DFT results

At the rev-vdW-DF2//r2SCAN+rVV10 level, the reaction O-GaEt2* + H2O → O-GaEt(OH)* + C2H6 (co-reactant's ligand exchange; following O-H* + GaEt3 → O-GaEt2* + C2H6; the grafted Ga is bonded to one O and one OH of the surface) on hydroxylated α-Al2O3(0001), with 15.3 bridging OH per nm² (1.37 nm² cell) (remark: r2SCAN+rVV10 missed its lab check on barriers) shows an activation energy from the adsorbed state of 1.05 eV, an energy of the transition state with respect to the infinitely separated reactants of 0.41 eV and a transition-state energy relative to the adsorbed products of 1.76 eV.

According to r2SCAN+rVV10, the reaction O-H* + BEt3 → O-BEt2* + C2H6 (first ligand exchange) on α-cristobalite SiO₂(101) with a single-silanol density of 4.9 nm⁻² (1.63 nm² cell) (remark: this method missed its lab check on barriers) has an activation energy from the adsorbed state of 0.97 eV, an energy of the transition state with respect to the infinitely separated reactants of 0.40 eV, a transition-state energy relative to the adsorbed products of 2.32 eV and an overall activation energy (maximum energy increase from any state to any later state, including desorption) of 0.97 eV.